pristine (-111) facet of m-ZrO2, surface Zr atom (bonded to 6 O, and to O of the adsorbate; 1.0 Å below the adsorbate-free surface's top heavy atom; one of 2 alike) beside intact adsorbed hexafluoroacetylacetone (enol), coverage 0.75 per nm²; r2SCAN ΔSCF on r2SCAN+rVV10 geometries (remark: its lab check passed, but had no case like this; its calibration, in a metal, may not carry over; at best metastable, as a reacted form is lower; less sure for a transition metal in a compound); Zr 3d5/2 XPS peak position on a binding-energy scale zeroed at the adsorbate-free surface's vacuum level and calibrated with one measured line: 186.87 eV